formula	space group	functional	K_0 [GPa]
Fe2CoNiB2 (iron cobalt nickel boride)	Fmm2	PET-OMat-S (machine-learned potential)	228